DFT results

Task: estimate the the study of a defect in DD-RSH-CAM (with r²SCAN's lattice and size correction) result for a H_{i} center in rutile HfO2.
Answer: donor level below the CBM (DD-RSH-CAM) 1.83 eV, defect acceptor level above the VBM (DD-RSH-CAM) 5.08 eV, depth of the deepest CTL from the closest band edge (DD-RSH-CAM functional) 1.83 eV and ΔE_form(H_i, q = +1, E_F = E_VBM) from DD-RSH-CAM with a H2(g) reservoir -2.97 eV

Task: estimate the HSE06 result for Al3CrVSiO12 (P-1).
Answer: calculated energy gap 2.61 eV